Computed values

ordered Hf0.5Ti0.5N [Pmmn], (010)-oriented surface, 4.4 Å thick film; rev-vdW-DF2 (remark: doubtful: it includes the strain energy of another functional's geometry); surface energy 1.8 J/m2
Al2TaNbO8 [Pnc2], Hf substituting for Ta, 1 in 4; r2SCAN+D3(BJ) (remark: doubtful); net spin moment of the cell 0.333 μB; largest spin moment on one atom 0.071 μB